Computed values

skutterudite iron triantimonide by GGA-PBE → lattice parameter a 9.179 angstrom [lab value: a = 9.212 Å (skutterudite)]